First-principles data

Q: What does HSE06 under pressure (with r2SCAN's cells and pressures) give for Rb2K4CdP2Te (R-3m)?
A: The derivative of the minimum direct HSE06 bandgap with respect to ln V is -2.83 eV.

Q: What does HSE06 under pressure (with r2SCAN's cells and pressures) give for corundum-type Rh2O3?
A: The derivative of the minimum direct HSE06 bandgap with respect to ln V is -1.83 eV.

Task: estimate the HSE06 under pressure (with r2SCAN's cells and pressures) result for TmAl3C3 (P6_3/mmc, #194) (remark: 4f levels left out).
Answer: derivative of the minimum direct HSE06 bandgap with respect to ln V 1.22 eV